Computed values

Crystal, Case, Method, Remark, log₁₀ of the barrier-crossing rate (s⁻¹ per free site) from the gas phase at 25 °C and 1 Torr, log₁₀ of the barrier-crossing rate (s⁻¹ per free site) from the gas phase at 250 °C and 1 Torr, log₁₀ of the barrier-crossing rate (s⁻¹ per free site) from the gas phase at 600 °C and 1 Torr, "log10 of the forward rate constant (s⁻¹) at 25 °C, starting from the adsorbed reactant"
α-cristobalite SiO2(101) with 4.9 single silanols per nm², "etch step (*O)SiF3 + CF4(g) → *OCF3 + SiF4(g) (CF4 breaking the last Si-O back bond; once the site has reacted with 2 HF), 1.63 nm² cell", transition-state theory on HSE06-D3(BJ)//r²SCAN+rVV10, r2SCAN+rVV10 missed its lab check on barriers, -54.0, -30.8, -18.2, -45.5
"Si(110), with one H on each top Si atom", "etch step (*Si)(*SiH)2SiH + H2O(g) → (*SiH)2SiH(OH) + *SiH (H2O breaking the Si-Si back bond), 1.25 nm² cell", transition-state theory on HSE06-D3(BJ)//r²SCAN+rVV10, r2SCAN+rVV10 missed its lab check on barriers, -20.9, -10.8, -5.4, -14.7